Compound & Symmetry & Case & Theory & Vacuum work function [eV] \\
\hline
TiPt₇ intermetallic & I4/mmm, No. 139 & (1 0 0) facet, 7.8 Å thick film & HSE & 5.17 \\